First-principles data

At the transition-state theory on r2SCAN+rVV10 level, the etch step (*Si)2SiF2 + HF(g) → (*Si)SiF3 + *SiH (HF breaking the Si-Si back bond; once the site has reacted with 1 F2) on Si(100)-(2×1), with one F on each dimer atom (1.18 nm² cell) (remark: this method missed its lab check on barriers) shows a log10 of the reaction rate per free site (s⁻¹) from the gas at 1 Torr and 25 °C of -13.3, a log10 of the reaction rate per free site (s⁻¹) from the gas at 1 Torr and 250 °C of -6.5, a log10 of the reaction rate per free site (s⁻¹) from the gas at 1 Torr and 600 °C of -2.7, a log10 of the rate constant (s⁻¹) from the adsorbed state at 25 °C of -9.3, a log10 of the rate constant (s⁻¹) from the adsorbed state at 250 °C of -0.1 and a log10 of the rate constant (s⁻¹) from the adsorbed state at 600 °C of 4.7.